{"compound": "monoclinic SSe3SnTi", "space_group": "Cm", "system": "atomically thin sheet, 1 layer", "method": "optB86b-vdW", "formation energy [eV per atom]": -0.68}
{"compound": "trigonal C2PbSi", "space_group": "P3m1", "system": "aluminum incorporated on the silicon sublattice (site 3 of 3), 1 in 12", "method": "PET-MAD-S 1.6 (machine-learned potential)", "substitutional energy [eV]": 0.09}
{"compound": "TiOsP", "space_group": "P31m", "method": "DFT (PBEsol)", "average DOS within approximately ±0.4 eV of the Fermi level [states/eV per atom]": 0.618}
{"compound": "CoCuSi2", "system": "film, in (010) orientation,, about 12 Å thick (on the ordered crystal's own axes)", "method": "DFT (LDA)", "theoretical band-gap energy [eV]": 0.00}
{"compound": "MoGe2", "space_group": "Pnma", "system": "(100) surface, 9.5 Å film", "method": "DFT (PBEsol)", "γ_surf [J/m^2]": 2.05}
{"compound": "trigonal Se4SnTa", "space_group": "P-3m1", "system": "antimony incorporated on the tantalum sublattice, 1 in 4", "method": "PBE+D3(BJ)", "average DOS within approximately ±0.4 eV of the Fermi level [states/eV per atom]": 0.222}
{"compound": "H4MgCdO4", "space_group": "C2/m", "system": "sheet, 2 layers", "method": "PET-MAD-S 1.6+D3(BJ) (machine-learned potential)", "cleaving energy [J/m^2]": 0.59}
{"compound": "LiC6", "space_group": "P6/mmm", "system": "(10-10) surface, 3.7 Å film", "method": "PBE+D3", "average DOS within approximately ±0.2 eV of the Fermi level [states/eV per atom]": 0.186}
{"compound": "tetragonal ordered Sn0.5Ge0.5O", "space_group": "P4mm", "method": "DFT (LDA)", "compression modulus [GPa]": 55}
{"compound": "AlGaAs2", "space_group": "P4/mmm", "system": "Si substituting for Al, 1 in 8", "method": "DFT (PBE)", "cell length a [Å]": 3.782, "length of lattice vector c [Å]": 5.358, "mean distance between the dopant and its 6 nearest neighbours [Å]": 2.637, "volumetric strain based on volume per atom [%]": -0.150}
{"compound": "B2 MgLi", "space_group": "Pm-3m", "system": "(110) surface, 9.7 Å film", "method": "DFT (PBEsol)", "average nearest-neighbor distance [Å]": 2.953, "geometric slab thickness excluding atomic radii [Å]": 7.744, "shortest interatomic distance d_min [Å]": 2.938}
{"compound": "2H-GaSb (11-20)", "system": "6.5 Å film", "method": "DFT (PBEsol)", "average nearest-neighbor distance [Å]": 2.634, "geometric slab thickness excluding atomic radii [Å]": 4.792, "shortest interatomic distance d_min [Å]": 2.617}
{"compound": "cubic O3Pa2S", "space_group": "Pn-3m", "method": "MACE-MPA-0 (machine-learned potential)", "average volume per atom [Å³/atom]": 15.9}
{"compound": "monoclinic ordered PbSe0.8Te0.2 (100)", "space_group": "C2/m", "system": "12.6 Å film", "method": "WC", "ionization energy [eV]": 4.56}
{"compound": "α-CsO4Re (001)", "system": "11.0 Å film", "method": "DFT (r2SCAN)", "theoretical minimum direct energy gap [eV]": 4.557}
{"compound": "GaAlPSb", "space_group": "R3m", "system": "neutral Ga vacancy, under -2.25% of biaxial strain in the (0001) plane (on the ordered crystal's own axes), 28-atom cell, from the pure elements", "method": "PET-MAD-S 1.6 (machine-learned potential)", "E_form [eV]": 2.73}
{"compound": "monoclinic Fe2MoNi2", "space_group": "C2/m", "method": "DFT (PBE)", "average distance from Fe to its 8 nearest neighbors [Å]": 2.496, "average distance from Mo to its 8 nearest neighbors [Å]": 2.603}
{"compound": "rhombohedral C2Ge2Si3Sn", "space_group": "R3m", "system": "gallium incorporated on the tin sublattice, 1 in 4", "method": "rSCAN", "remark": "doubtful: it includes the strain energy of another functional's geometry", "substitutional energy [eV]": -0.94}
{"compound": "MoSeS", "space_group": "C2/m", "system": "sheet, 2 layers", "method": "DFT (LDA)", "EA [eV]": 4.16}
{"compound": "triclinic AsFe2S2Sb (010)", "space_group": "P-1", "system": "10.8 Å film", "method": "DFT (PBEsol)", "remark": "doubtful", "average nearest-neighbor distance [Å]": 2.227, "geometric slab thickness excluding atomic radii [Å]": 9.261, "shortest interatomic distance d_min [Å]": 2.120}
{"compound": "hexagonal Laves phase CaMg2", "method": "DFT (r2SCAN)", "average DOS within approximately ±0.4 eV of the Fermi level [states/eV per atom]": 0.601}
{"compound": "hexagonal PbTi3 (0001)", "space_group": "P63/mmc", "system": "4.7 Å film", "method": "DFT (LDA)", "average DOS within approximately ±0.2 eV of the Fermi level [states/eV per atom]": 1.921}
{"compound": "Fe3Co", "space_group": "Pmma", "system": "(100) surface, 7.9 Å film", "method": "DFT (LDA)", "electron work function [eV]": 4.85}
{"compound": "zinc-blende CdS", "space_group": "F-43m", "system": "(110) surface, 8.4 Å film", "method": "DFT (LDA)", "theoretical band-gap energy [eV]": 1.81, "measured": "bulk CdS (sphalerite, F-43m): band gap 2.42 eV (298 K)"}
{"compound": "monoclinic PdPtTe4", "space_group": "P21/c", "method": "DFT (PBEsol)", "shortest interatomic distance d_min [Å]": 2.700}
{"compound": "monoclinic Br4Cl4HfZr", "space_group": "P2", "method": "optB88-vdW", "enthalpy of mixing ΔH_mix from the P2 end members HfZrCl8 and HfZrBr8 [meV/atom]": 0.238}
{"compound": "orthorhombic ReS2TaTe2 (110)", "space_group": "Imm2", "system": "10.2 Å film", "method": "DFT (r2SCAN)", "electron work function [eV]": 4.72}
{"compound": "tetragonal Ge3Pb", "space_group": "P-4m2", "system": "neutral missing germanium atom (next to 2 Ge and 2 Pb), 32-atom cell", "method": "DFT (LDA)", "average DOS within approximately ±0.4 eV of the Fermi level [states/eV per atom]": 0.262}
{"compound": "tetragonal AlLaSi", "space_group": "I41md", "system": "neutral silicon-on-aluminum antisite defect, 30-atom cell", "method": "MS2", "theoretical energy separation between the highest filled and lowest empty states [eV]": 0.000}
{"compound": "monoclinic AsCl2PSn2", "space_group": "Pm", "system": "atomically thin sheet, 2 layers", "method": "HSE06+D3(BJ)-ATM", "theoretical band-gap energy [eV]": 1.03}
{"compound": "Zr3C2N", "space_group": "P6322", "system": "(10-10) surface, 14.6 Å film", "method": "DFT (PBEsol)", "average DOS within approximately ±0.2 eV of the Fermi level [states/eV per atom]": 0.415}
{"compound": "Li2Si", "space_group": "R-3m", "system": "neutral Li interstitial, 24-atom cell, Si-rich", "method": "PET-OMAD-S (machine-learned potential)", "E_form [eV]": -0.41}